compound, system, method, remark, result
ZrCl4 on an amorphous HfO2 film surface with [OH] = 6.7 nm⁻², "coverage 0.84 × 10¹⁴ cm⁻², molecular state", RPA+rSE@PBEsol//r2SCAN+rVV10, "not checked against measurements; one small patch, and a learned potential made the glass; a bond of the surface opens", E_ads (negative for stable adsorption) -2.87 eV
"Mo(NMe2)4 adsorbed on TiN(111), with a full layer of O in the places of the next N, and H on one O in three", "coverage 1.08 × 10¹⁴ cm⁻², molecular state", rev-vdW-DF2, "not checked against measurements; an idealized termination; at best metastable, as a reacted form is lower in r2SCAN+rVV10", E_ads (negative for stable adsorption) -1.03 eV
"AlMeCl2 adsorbed on Ru(0001), with a full layer of H in fcc hollows", "coverage 0.99 × 10¹⁴ cm⁻², molecular state", r2SCAN+rVV10, "not checked against measurements; counts from the monomer, though the vapour can be largely dimers", E_ads (negative for stable adsorption) -0.62 eV
Hf(OiPr)4 adsorbed on amorphous Al2O3 with 7.2 OH per nm², "coverage 0.45 × 10¹⁴ cm⁻², molecular state", r2SCAN+rVV10, "not checked against measurements; one small patch, and a learned potential made the glass; counts from the monomer, though the vapour can be largely dimers; the surface is metastable, as it has a lower form", E_ads (negative for stable adsorption) -2.72 eV
H2O adsorbed on Si-terminated CoSi2(111), -, r2SCAN+rVV10//rev-vdW-DF2, the same calculation in rev-vdW-DF2 missed its lab check, adsorption energy (negative values indicate binding) -0.46 eV
Zn(C2H5)2 on Zn-precovered Mo(110) (14.3 Zn/nm²), slab area 1.12 × 10⁻¹⁴ cm² per cell, rev-vdW-DF2, this method missed its lab check on clean surfaces, adsorption energy (negative values indicate binding) -0.64 eV
AlH2Cl adsorbed on the Al-terminated θ-CuAl2(001) surface, -, optB88-vdW//rev-vdW-DF2, the same calculation in rev-vdW-DF2 missed its lab check, "adsorption energy (negative values indicate binding) -1.73 eV; formation energy relative to Al(s), HCl(g) and H2(g) -2.13 eV"
"(benzene)(1,3-cyclohexadiene)ruthenium adsorbed on α-cristobalite SiO2(101) with 4.9 single silanols per nm²", "coverage 0.61 per nm², intact", r2SCAN+rVV10, this method missed its lab check, E_ads (negative for stable adsorption) -0.84 eV
"SiMe3Cl adsorbed on hydroxylated wurtzite ZnO(10-10), with 3.0 terminal OH, 3.0 bridging OH and 3.0 H2O per nm²", "coverage 0.75 × 10¹⁴ cm⁻², molecular state", HSE06-D3//r2SCAN+rVV10, "not checked against measurements; at best metastable, as a reacted form is lower in r2SCAN+rVV10", E_ads (negative for stable adsorption) -0.56 eV
HF on a fluorinated bixbyite Y2O3(111) slab with 3.1 F in bridging sites per nm², "coverage 0.52 × 10¹⁴ cm⁻², molecular state", RPBE-D3//r2SCAN+rVV10, "not checked against measurements; at best metastable, as a reacted form is lower in r2SCAN+rVV10", E_ads (negative for stable adsorption) -0.93 eV
TaCl4 on N-terminated ε-TaN(10-11), -, rev-vdW-DF2, this method missed its lab check, "adsorption energy (negative values indicate binding) -5.15 eV; formation energy relative to Ta(s), HCl(g) and H2(g) -7.41 eV"
SiH2I2(ads) on hex. MoSi2(10-11) (Si-term.), -, r2SCAN+rVV10//rev-vdW-DF2, the same calculation in rev-vdW-DF2 missed its lab check, "adsorption energy (negative values indicate binding) -0.63 eV; formation energy E_f with respect to gaseous HI, SiH4 and H2 -2.04 eV"